Within r²SCAN, KBaNiGe (No. 63) (remark: the magnetic order is undecided) is found to have a largest atomic magnetic moment of 0.02 Bohr magnetons, a saturation magnetisation μ_0M_s of 0.02 T and an abs(P(EF)) of 0.0 %.